DFT results

crystal & space group & method & ΔH$_f$ [eV/atom] \\
\hline
YInF$_6$ & P4/mmm, No. 123 & r2SCAN+SOC & -3.57 \\